First-principles data

With PBEsol on HSE06 geometries, we obtain for a Si dangling bond (backed by three O) (charge +1; 4.5 Å into the amorphous SiO2 from the interface; nearest its centre are Si at 0.0 Å, O at 1.6 Å and O at 1.6 Å) in a stack of SiO2/Si(111) stack (remark: atoms' shifts narrowly missed their lab check; one small model of the interface) an initial-state O 1s binding-energy shift caused by the defect (one atom 4.0 Å from the defect's centre, the lower in value of 2 sorts there) of 0.63 eV and an initial-state O 1s binding-energy shift caused by the defect (one atom 4.0 Å from the defect's centre, the higher in value of 2 sorts there) of 0.82 eV. With PBEsol on HSE06 geometries, we obtain for a Si dangling bond (backed by two N and one O) with added F (charge 0; 2.4 Å into the amorphous Si4O5N2 from the interface; nearest its centre are F at 0.8 Å, Si at 0.8 Å and O at 1.9 Å) in a stack of Si4O5N2 on Si(001) (remark: atoms' shifts narrowly missed their lab check; one small model of the interface) an initial-state O 1s binding-energy shift caused by the defect (one atom 3.6 Å from the defect's centre) of 0.01 eV, an initial-state O 1s binding-energy shift caused by the defect (one atom 3.7 Å from the defect's centre) of -0.01 eV, an initial-state N 1s binding-energy shift caused by the defect (one atom 3.7 Å from the defect's centre) of 0.08 eV and an initial-state N 1s binding-energy shift caused by the defect (one atom 4.3 Å from the defect's centre) of 0.03 eV. With PBEsol on r²SCAN geometries, we obtain for an O vacancy (3.9 Å into the amorphous Al2O3 from the electrode's outer plane; nearest its centre are O at 1.7 Å, Al at 2.1 Å and Al at 2.1 Å) in a stack of Mo(110)/a-Al2O3/Mo(110) (+6.2 O/nm²) (remark: atoms' shifts narrowly missed their lab check; one small model of the interface; the stack has a lower, rebuilt form; includes a wider rearrangement of the stack) an initial-state O 1s binding-energy shift caused by the defect (one atom 1.7 Å from the defect's centre) of 0.78 eV, an initial-state Al 2p binding-energy shift caused by the defect (one atom 2.1 Å from the defect's centre, the lower in value of 2 sorts there) of 0.45 eV, an initial-state Al 2p binding-energy shift caused by the defect (one atom 2.1 Å from the defect's centre, the higher in value of 2 sorts there) of 0.62 eV, an initial-state O 1s binding-energy shift caused by the defect (one atom 2.4 Å from the defect's centre) of 0.88 eV, an initial-state Al 2p binding-energy shift caused by the defect (one atom 2.5 Å from the defect's centre) of 0.39 eV and an initial-state O 1s binding-energy shift caused by the defect (one atom 2.8 Å from the defect's centre, the 4th highest in value of 4 sorts there) of 0.08 eV. Calculations on interstitial B (2.4 Å into the amorphous HfO2 from the electrode's outer plane; nearest its centre are B at 0.0 Å, O at 1.4 Å and O at 1.4 Å) in a stack of metal-insulator-metal stack (amorphous HfO2, TiN(001) electrodes, O excess of 5.2 atoms/nm²) with PBEsol on r²SCAN geometries (remark: atoms' shifts narrowly missed their lab check; one small model of the interface; the stack has a lower, rebuilt form; includes a wider rearrangement of the stack) yield an initial-state O 1s binding-energy shift caused by the defect (one atom 1.4 Å from the defect's centre, the 3rd highest in value of 3 sorts there) of 0.47 eV, an initial-state O 1s binding-energy shift caused by the defect (one atom 1.4 Å from the defect's centre, the 2nd highest in value of 3 sorts there) of 0.75 eV, an initial-state O 1s binding-energy shift caused by the defect (one atom 1.4 Å from the defect's centre, the highest in value of 3 sorts there) of 0.82 eV, an initial-state O 1s binding-energy shift caused by the defect (one atom 2.7 Å from the defect's centre) of 0.38 eV, an initial-state N 1s binding-energy shift caused by the defect (one atom 2.8 Å from the defect's centre) of 0.11 eV and an initial-state Hf 4f binding-energy shift caused by the defect (one atom 2.9 Å from the defect's centre) of 0.35 eV. Calculations on an O vacancy (charge +2; 2.1 Å into the amorphous SiO2 from the interface; nearest its centre are Si at 2.1 Å, Si at 2.1 Å and O at 2.2 Å) in a stack of orthorhombic Hf0.5Zr0.5O2(100) film on an amorphous SiO2 substrate with PBEsol on HSE06 geometries (remark: atoms' shifts narrowly missed their lab check; one small model of the interface; the alloy is an ordered stand-in; includes a wider rearrangement of the stack) yield an initial-state O 1s binding-energy shift caused by the defect (one atom 2.5 Å from the defect's centre, the higher in value of 2 sorts there) of 2.11 eV, an initial-state O 1s binding-energy shift caused by the defect (one atom 2.9 Å from the defect's centre) of 2.04 eV, an initial-state O 1s binding-energy shift caused by the defect (one atom 3.7 Å from the defect's centre) of 0.39 eV, an initial-state Zr 3d binding-energy shift caused by the defect (one atom 3.8 Å from the defect's centre) of 0.65 eV, an initial-state Si 2p binding-energy shift caused by the defect (one atom 4.0 Å from the defect's centre) of 1.24 eV and an initial-state Si 2p binding-energy shift caused by the defect (one atom 4.1 Å from the defect's centre) of 1.09 eV. Calculations on an O dangling bond (backed by one Si) (charge 0; spin moment 1 μB; 3.3 Å into the amorphous SiO2 from the interface at the Si face (0001) of 4H-SiC; nearest its centre are O at 0.0 Å, Si at 1.7 Å and O at 2.6 Å) in a stack of 4H-SiC with SiO2 films on its polar faces with PBEsol on HSE06 geometries (remark: atoms' shifts narrowly missed their lab check; one small model of the interface) yield an initial-state O 1s binding-energy shift caused by the defect (one atom 0.0 Å from the defect's centre) of 0.09 eV, an initial-state Si 2p binding-energy shift caused by the defect (one atom 1.7 Å from the defect's centre) of -0.27 eV, an initial-state O 1s binding-energy shift caused by the defect (one atom 2.6 Å from the defect's centre) of 0.10 eV, an initial-state O 1s binding-energy shift caused by the defect (mean over 2 atoms 2.7 Å from the defect's centre) of -0.07 eV, an initial-state O 1s binding-energy shift caused by the defect (one atom 2.8 Å from the defect's centre) of -0.48 eV and an initial-state O 1s binding-energy shift caused by the defect (one atom 2.9 Å from the defect's centre) of -0.31 eV. With PBEsol on HSE06 geometries, we obtain for an O vacancy with 2 La in place of 2 Hf beside it (charge +2; 1.0 Å into the monoclinic HfO2 from the interface; nearest its centre are La at 1.7 Å, La at 1.8 Å and O at 2.1 Å) in a stack of monoclinic HfO2(001)/amorphous SiO2 stack (remark: atoms' shifts narrowly missed their lab check; one small model of the interface) an initial-state O 1s binding-energy shift caused by the defect (one atom 3.0 Å from the defect's centre) of 1.07 eV, an initial-state O 1s binding-energy shift caused by the defect (one atom 3.1 Å from the defect's centre) of 3.66 eV, an initial-state Si 2p binding-energy shift caused by the defect (one atom 3.1 Å from the defect's centre) of 0.66 eV, an initial-state O 1s binding-energy shift caused by the defect (one atom 3.3 Å from the defect's centre, the lower in value of 2 sorts there) of 0.43 eV, an initial-state O 1s binding-energy shift caused by the defect (one atom 3.3 Å from the defect's centre, the higher in value of 2 sorts there) of 0.67 eV and an initial-state Si 2p binding-energy shift caused by the defect (one atom 3.5 Å from the defect's centre) of 0.74 eV. Calculations on a Si dangling bond (backed by two N and one O) with added Cl (charge 0; 0.1 Å into the amorphous SiO2 from the interface; nearest its centre are Cl at 1.0 Å, Si at 1.0 Å and N at 2.2 Å) in a stack of Si3N4 capped with SiO2 with PBEsol on HSE06 geometries (remark: atoms' shifts narrowly missed their lab check; one small model of the interface) yield an initial-state O 1s binding-energy shift caused by the defect (one atom 3.1 Å from the defect's centre) of -0.07 eV, an initial-state Si 2p binding-energy shift caused by the defect (one atom 3.2 Å from the defect's centre) of 0.02 eV, an initial-state O 1s binding-energy shift caused by the defect (one atom 3.3 Å from the defect's centre) of -0.04 eV, an initial-state Si 2p binding-energy shift caused by the defect (one atom 3.4 Å from the defect's centre) of 0.21 eV, an initial-state Si 2p binding-energy shift caused by the defect (one atom 3.5 Å from the defect's centre) of -0.07 eV and an initial-state O 1s binding-energy shift caused by the defect (one atom 3.6 Å from the defect's centre) of -0.12 eV. With PBEsol on HSE06 geometries, we obtain for an O vacancy (charge 0; 4.8 Å into the amorphous Al2O3 from the interface at the Ga face (0001) of Al0.25Ga0.75N; nearest its centre are Al at 1.5 Å, Al at 1.7 Å and Al at 1.9 Å) in a stack of Al2O3 on Al0.25Ga0.75N(0001) (remark: atoms' shifts narrowly missed their lab check; one small model of the interface; the glass has partly ordered; atoms move off their sites) an initial-state O 1s binding-energy shift caused by the defect (one atom 2.8 Å from the defect's centre, the lower in value of 2 sorts there) of -0.10 eV, an initial-state O 1s binding-energy shift caused by the defect (one atom 2.8 Å from the defect's centre, the higher in value of 2 sorts there) of 0.04 eV, an initial-state O 1s binding-energy shift caused by the defect (one atom 2.9 Å from the defect's centre, the lower in value of 2 sorts there) of -0.57 eV, an initial-state O 1s binding-energy shift caused by the defect (mean over 2 atoms 2.9 Å from the defect's centre, the higher in value of 2 sorts there) of -0.30 eV, an initial-state O 1s binding-energy shift caused by the defect (one atom 3.0 Å from the defect's centre, the lower in value of 2 sorts there) of -0.17 eV and an initial-state O 1s binding-energy shift caused by the defect (one atom 3.0 Å from the defect's centre, the higher in value of 2 sorts there) of 0.11 eV. Calculations on C on O's site with added H (charge +3; 0.3 Å into the amorphous InGaZnO4 from the interface; nearest its centre are H at 0.5 Å, C at 0.6 Å and O at 1.7 Å) in a stack of a-Al2O3/a-InGaZnO4 stack with PBEsol on HSE06 geometries (remark: atoms' shifts narrowly missed their lab check; one small model of the interface; includes a wider rearrangement of the stack; atoms move off their sites; a lower structure may be missing) yield an initial-state O 1s binding-energy shift caused by the defect (one atom 3.2 Å from the defect's centre) of 0.38 eV, an initial-state Al 2p binding-energy shift caused by the defect (one atom 3.4 Å from the defect's centre) of 1.40 eV, an initial-state Ga 2p binding-energy shift caused by the defect (one atom 3.5 Å from the defect's centre) of 0.54 eV, an initial-state O 1s binding-energy shift caused by the defect (one atom 3.6 Å from the defect's centre) of 0.27 eV and an initial-state Al 2p binding-energy shift caused by the defect (one atom 3.6 Å from the defect's centre) of 0.34 eV. With PBEsol on HSE06 geometries, we obtain for an O vacancy (charge 0; 2.2 Å into the amorphous SiO2 from the Si/SiO2 interface at the channel's lower face; nearest its centre are Si at 1.3 Å, Si at 1.3 Å and O at 2.1 Å) in a stack of HfO2/SiO2 on Si(001) (remark: atoms' shifts narrowly missed their lab check; one small model of the interface) an initial-state O 1s binding-energy shift caused by the defect (one atom 3.1 Å from the defect's centre) of -0.02 eV, an initial-state Si 2p binding-energy shift caused by the defect (mean over 2 atoms 3.3 Å from the defect's centre) of 0.00 eV, an initial-state Si 2p binding-energy shift caused by the defect (one atom 3.4 Å from the defect's centre) of -0.01 eV, an initial-state O 1s binding-energy shift caused by the defect (one atom 3.4 Å from the defect's centre) of -0.01 eV, an initial-state O 1s binding-energy shift caused by the defect (one atom 3.5 Å from the defect's centre) of 0.00 eV and an initial-state Hf 4f binding-energy shift caused by the defect (one atom 3.8 Å from the defect's centre) of -0.06 eV. With PBEsol on HSE06 geometries, we obtain for an O vacancy (charge +1; spin moment 1 μB; 5.9 Å into the amorphous SiO2 from the interface; nearest its centre are Si at 1.9 Å, O at 2.3 Å and Si at 2.5 Å) in a stack of a-Al2O3/a-SiO2 stack (remark: atoms' shifts narrowly missed their lab check; one small model of the interface) an initial-state O 1s binding-energy shift caused by the defect (one atom 3.2 Å from the defect's centre, the lower in value of 2 sorts there) of 0.90 eV, an initial-state O 1s binding-energy shift caused by the defect (one atom 3.2 Å from the defect's centre, the higher in value of 2 sorts there) of 2.41 eV, an initial-state O 1s binding-energy shift caused by the defect (one atom 3.4 Å from the defect's centre) of 0.60 eV, an initial-state Si 2p binding-energy shift caused by the defect (one atom 3.6 Å from the defect's centre) of 0.70 eV, an initial-state O 1s binding-energy shift caused by the defect (one atom 3.7 Å from the defect's centre) of 0.66 eV and an initial-state Si 2p binding-energy shift caused by the defect (one atom 3.7 Å from the defect's centre) of 1.17 eV. With PBEsol on r²SCAN geometries, we obtain for an O vacancy (2.0 Å into the monoclinic ZrO2(010) from the electrode's outer plane; nearest its centre are O at 1.1 Å, Ti at 2.0 Å and O at 2.1 Å) in a stack of MIM structure with a monoclinic ZrO2(010) dielectric, TiN(001) electrodes and 5.5 × 10¹⁴ cm⁻² of excess O (remark: atoms' shifts narrowly missed their lab check; one small model of the interface; includes a wider rearrangement of the stack; atoms move off their sites; the defect has rebonded away from its first site) an initial-state O 1s binding-energy shift caused by the defect (one atom 1.1 Å from the defect's centre) of 0.26 eV, an initial-state Ti 2p binding-energy shift caused by the defect (one atom 2.0 Å from the defect's centre) of -0.08 eV, an initial-state O 1s binding-energy shift caused by the defect (one atom 2.1 Å from the defect's centre) of -0.27 eV, an initial-state Zr 3d binding-energy shift caused by the defect (one atom 2.3 Å from the defect's centre) of 0.24 eV, an initial-state O 1s binding-energy shift caused by the defect (one atom 2.5 Å from the defect's centre, the lower in value of 2 sorts there) of -0.18 eV and an initial-state O 1s binding-energy shift caused by the defect (one atom 2.5 Å from the defect's centre, the higher in value of 2 sorts there) of 0.20 eV. Calculations on interstitial H (charge +1; 3.7 Å into the amorphous HfO2 from the interface; nearest its centre are H at 0.0 Å, O at 1.0 Å and O at 1.4 Å) in a stack of 1L MoS2 covered by amorphous HfO2 with PBEsol on HSE06+D3(BJ) geometries (remark: atoms' shifts narrowly missed their lab check; one small model of the interface) yield an initial-state O 1s binding-energy shift caused by the defect (one atom 1.0 Å from the defect's centre) of 1.10 eV, an initial-state O 1s binding-energy shift caused by the defect (one atom 1.4 Å from the defect's centre) of 0.45 eV, an initial-state Hf 4f binding-energy shift caused by the defect (one atom 2.3 Å from the defect's centre) of 0.41 eV, an initial-state O 1s binding-energy shift caused by the defect (one atom 2.4 Å from the defect's centre) of 0.25 eV, an initial-state Hf 4f binding-energy shift caused by the defect (one atom 2.5 Å from the defect's centre) of 0.20 eV and an initial-state Hf 4f binding-energy shift caused by the defect (one atom 2.7 Å from the defect's centre) of 0.43 eV. Calculations on a Ga vacancy with added H (charge -2; 2.9 Å into the amorphous InGaZnO4 from the interface; nearest its centre are H at 0.7 Å, O at 1.3 Å and O at 1.7 Å) in a stack of a-SiO2/a-InGaZnO4 stack with PBEsol on HSE06 geometries (remark: atoms' shifts narrowly missed their lab check; one small model of the interface; includes a wider rearrangement of the stack) yield an initial-state O 1s binding-energy shift caused by the defect (one atom 3.4 Å from the defect's centre) of -0.61 eV, an initial-state O 1s binding-energy shift caused by the defect (one atom 3.5 Å from the defect's centre, the lower in value of 2 sorts there) of -0.46 eV, an initial-state O 1s binding-energy shift caused by the defect (one atom 3.5 Å from the defect's centre, the higher in value of 2 sorts there) of -0.28 eV, an initial-state O 1s binding-energy shift caused by the defect (one atom 3.6 Å from the defect's centre) of -0.47 eV, an initial-state Ga 2p binding-energy shift caused by the defect (one atom 3.8 Å from the defect's centre) of -0.43 eV and an initial-state Ga 2p binding-energy shift caused by the defect (one atom 3.9 Å from the defect's centre) of -0.79 eV. With PBEsol on r²SCAN geometries, we obtain for N on O's site (1.7 Å into the monoclinic HfO2(010) from the electrode's outer plane; nearest its centre are N at 0.0 Å, W at 2.0 Å and W at 2.1 Å) in a stack of W(110)/monoclinic HfO2(010)/W(110) with an excess of 5.6 O atoms nm⁻² (remark: atoms' shifts narrowly missed their lab check; one small model of the interface) an initial-state O 1s binding-energy shift caused by the defect (one atom 3.7 Å from the defect's centre) of -0.06 eV. Calculations on a Ge dangling bond (backed by two Si and one Ge) (charge +1; 1.7 Å into the Si0.5Ge0.5 from the interface; nearest its centre are Ge at 0.0 Å, Si at 2.4 Å and Ge at 2.4 Å) in a stack of SiO2 on relaxed Si0.5Ge0.5(001) with PBEsol on HSE06 geometries (remark: atoms' shifts narrowly missed their lab check; one small model of the interface; the alloy is an ordered stand-in) yield an initial-state O 1s binding-energy shift caused by the defect (one atom 3.2 Å from the defect's centre) of 0.38 eV, an initial-state Si 2p binding-energy shift caused by the defect (one atom 3.2 Å from the defect's centre) of 0.50 eV, an initial-state Si 2p binding-energy shift caused by the defect (mean over 2 atoms 3.7 Å from the defect's centre) of 0.32 eV, an initial-state O 1s binding-energy shift caused by the defect (one atom 3.7 Å from the defect's centre) of 0.22 eV, an initial-state Ge 2p binding-energy shift caused by the defect (one atom 3.8 Å from the defect's centre) of 0.33 eV and an initial-state Si 2p binding-energy shift caused by the defect (one atom 3.8 Å from the defect's centre) of 0.36 eV. Calculations on an O dangling bond (backed by one Si) (charge -1; 0.7 Å into the amorphous SiO2 from the interface; nearest its centre are O at 0.0 Å, Si at 1.5 Å and O at 2.7 Å) in a stack of 1L MoS2 covered by amorphous SiO2 with PBEsol on HSE06+D3(BJ) geometries (remark: atoms' shifts narrowly missed their lab check; one small model of the interface) yield an initial-state O 1s binding-energy shift caused by the defect (one atom 0.0 Å from the defect's centre) of -3.25 eV, an initial-state Si 2p binding-energy shift caused by the defect (one atom 1.5 Å from the defect's centre) of -1.90 eV, an initial-state O 1s binding-energy shift caused by the defect (mean over 3 atoms 2.7 Å from the defect's centre) of -1.17 eV, an initial-state S 2p binding-energy shift caused by the defect (one atom 2.7 Å from the defect's centre) of -0.44 eV, an initial-state S 2p binding-energy shift caused by the defect (one atom 2.8 Å from the defect's centre) of -0.57 eV and an initial-state S 2p binding-energy shift caused by the defect (one atom 3.4 Å from the defect's centre) of -0.43 eV. With PBEsol on HSE06 geometries, we obtain for a Si dangling bond (backed by two Ge and one Si) (charge -1; 0.3 Å into the Si0.75Ge0.25 from the Si0.75Ge0.25/SiO2 interface at the channel's lower face; nearest its centre are Si at 0.0 Å, Ge at 2.4 Å and Si at 2.4 Å) in a stack of HfO2/SiO2 on (001) Si0.75Ge0.25 coherently strained to silicon (remark: atoms' shifts narrowly missed their lab check; one small model of the interface; the alloy is an ordered stand-in) an initial-state O 1s binding-energy shift caused by the defect (one atom 3.5 Å from the defect's centre) of -0.26 eV, an initial-state Si 2p binding-energy shift caused by the defect (mean over 3 atoms 3.8 Å from the defect's centre) of -0.31 eV, an initial-state O 1s binding-energy shift caused by the defect (one atom 3.8 Å from the defect's centre) of -0.23 eV and an initial-state Si 2p binding-energy shift caused by the defect (mean over 3 atoms 3.9 Å from the defect's centre) of -0.29 eV. With PBEsol on HSE06 geometries, we obtain for an O vacancy with added 2 H (charge +2; 0.9 Å into the amorphous InGa3Zn2O8 from the interface; nearest its centre are H at 1.0 Å, H at 1.4 Å and O at 2.0 Å) in a stack of a-Al2O3/a-InGa3Zn2O8 stack (remark: atoms' shifts narrowly missed their lab check; one small model of the interface; includes a wider rearrangement of the stack) an initial-state O 1s binding-energy shift caused by the defect (one atom 3.3 Å from the defect's centre, the lower in value of 2 sorts there) of 0.22 eV, an initial-state O 1s binding-energy shift caused by the defect (one atom 3.3 Å from the defect's centre, the higher in value of 2 sorts there) of 0.76 eV, an initial-state Zn 2p binding-energy shift caused by the defect (one atom 3.4 Å from the defect's centre) of 0.59 eV, an initial-state Al 2p binding-energy shift caused by the defect (one atom 3.5 Å from the defect's centre) of 0.36 eV, an initial-state O 1s binding-energy shift caused by the defect (one atom 3.5 Å from the defect's centre) of 0.54 eV and an initial-state O 1s binding-energy shift caused by the defect (one atom 4.0 Å from the defect's centre) of 0.25 eV. Calculations on an O vacancy (charge 0; 0.1 Å into the amorphous In3GaZn2O8 from the interface; nearest its centre are In at 1.6 Å, Ga at 1.8 Å and Al at 2.1 Å) in a stack of amorphous Al2O3 on amorphous In3GaZn2O8 with PBEsol on HSE06 geometries (remark: atoms' shifts narrowly missed their lab check; one small model of the interface; not converged with the cell's size) yield an initial-state O 1s binding-energy shift caused by the defect (one atom 2.9 Å from the defect's centre, the 3rd highest in value of 3 sorts there) of -0.08 eV, an initial-state O 1s binding-energy shift caused by the defect (one atom 2.9 Å from the defect's centre, the 2nd highest in value of 3 sorts there) of 0.00 eV, an initial-state O 1s binding-energy shift caused by the defect (one atom 2.9 Å from the defect's centre, the highest in value of 3 sorts there) of 0.36 eV, an initial-state O 1s binding-energy shift caused by the defect (one atom 3.0 Å from the defect's centre, the lower in value of 2 sorts there) of -0.05 eV, an initial-state O 1s binding-energy shift caused by the defect (one atom 3.0 Å from the defect's centre, the higher in value of 2 sorts there) of 0.03 eV and an initial-state Al 2p binding-energy shift caused by the defect (one atom 3.3 Å from the defect's centre) of -0.07 eV. Calculations on an O vacancy with added F (charge +1; 0.3 Å into the amorphous InGaZn4O7 from the interface; nearest its centre are F at 0.0 Å, Ga at 1.9 Å and Hf at 2.1 Å) in a stack of amorphous HfO2 on amorphous InGaZn4O7 with PBEsol on HSE06 geometries (remark: atoms' shifts narrowly missed their lab check; one small model of the interface) yield an initial-state O 1s binding-energy shift caused by the defect (one atom 2.9 Å from the defect's centre) of 0.23 eV, an initial-state O 1s binding-energy shift caused by the defect (one atom 3.0 Å from the defect's centre) of 0.29 eV, an initial-state O 1s binding-energy shift caused by the defect (one atom 3.1 Å from the defect's centre) of 0.17 eV, an initial-state O 1s binding-energy shift caused by the defect (mean over 2 atoms 3.2 Å from the defect's centre) of 0.14 eV, an initial-state Zn 2p binding-energy shift caused by the defect (mean over 2 atoms 3.3 Å from the defect's centre) of 0.22 eV and an initial-state O 1s binding-energy shift caused by the defect (one atom 3.3 Å from the defect's centre) of 0.24 eV. Calculations on La on Al's site (3.6 Å into the amorphous Al2O3 from the electrode's outer plane; nearest its centre are La at 0.0 Å, O at 2.3 Å and O at 2.4 Å) in a stack of amorphous Al2O3 between TiN(001) electrodes with 5.2 more O per nm² with PBEsol on r²SCAN geometries (remark: atoms' shifts narrowly missed their lab check; one small model of the interface; the stack has a lower, rebuilt form; includes a wider rearrangement of the stack; atoms move off their sites) yield an initial-state O 1s binding-energy shift caused by the defect (one atom 2.7 Å from the defect's centre, the higher in value of 2 sorts there) of 1.06 eV, an initial-state Al 2p binding-energy shift caused by the defect (mean over 2 atoms 3.3 Å from the defect's centre, the lower in value of 2 sorts there) of 0.17 eV, an initial-state Al 2p binding-energy shift caused by the defect (one atom 3.3 Å from the defect's centre, the higher in value of 2 sorts there) of 0.57 eV, an initial-state O 1s binding-energy shift caused by the defect (one atom 3.3 Å from the defect's centre) of 0.36 eV, an initial-state Al 2p binding-energy shift caused by the defect (one atom 3.4 Å from the defect's centre, the lower in value of 2 sorts there) of 0.00 eV and an initial-state Al 2p binding-energy shift caused by the defect (one atom 3.4 Å from the defect's centre, the higher in value of 2 sorts there) of 0.25 eV. Calculations on Al on W's site (in the electrode's outer plane; nearest its centre are Al at 0.0 Å, O at 1.9 Å and W at 2.7 Å) in a stack of W(110)/a-Al2O3/W(110) (+6.2 O/nm²) with PBEsol on r²SCAN geometries (remark: atoms' shifts narrowly missed their lab check; one small model of the interface; the stack has a lower, rebuilt form; includes a wider rearrangement of the stack) yield an initial-state O 1s binding-energy shift caused by the defect (one atom 4.2 Å from the defect's centre) of -0.02 eV. With PBEsol on HSE06 geometries, we obtain for an O vacancy (charge +2; 0.5 Å into the amorphous Al2O3 from the interface; nearest its centre are O at 1.5 Å, Hf at 2.0 Å and Al at 2.0 Å) in a stack of a-HfO2/a-Al2O3 stack (remark: atoms' shifts narrowly missed their lab check; one small model of the interface; includes a wider rearrangement of the stack) an initial-state O 1s binding-energy shift caused by the defect (one atom 1.5 Å from the defect's centre) of -0.20 eV, an initial-state Hf 4f binding-energy shift caused by the defect (one atom 2.0 Å from the defect's centre) of -0.06 eV, an initial-state Al 2p binding-energy shift caused by the defect (one atom 2.0 Å from the defect's centre) of 0.97 eV, an initial-state O 1s binding-energy shift caused by the defect (one atom 2.3 Å from the defect's centre) of 1.38 eV, an initial-state O 1s binding-energy shift caused by the defect (one atom 2.4 Å from the defect's centre) of 0.66 eV and an initial-state Al 2p binding-energy shift caused by the defect (one atom 2.5 Å from the defect's centre) of -0.34 eV.